Computed values

Stillinger-Weber (force field) gives Zn₃STe₂ (space group No. 21) (C222-ordered) (remark: doubtful: it relaxed to a cell whose proportions differ from the given one's by over 8%) a volume of 24 Å3/atom.
HSE06+D3 predicts that CBrN (space group Imm2) (remark: doubtful: two programs disagree under rVV10) has a lattice parameter along the a axis of 4.122 Å.
r²SCAN+D3(BJ) predicts that HfTiVTe6 (space group P3m1) (+1.6% biaxial strain in the (0001) plane, other dimensions held) has a ΔE vs. the undeformed cell of 3.606 meV atom⁻¹ and a direction-averaged in-plane stress σip (positive for tension) of 1.347 GPa.
rMS-RPBEl gives Si₃C₄ (space group No. 12) a theoretical E_gap of 0.9 eV.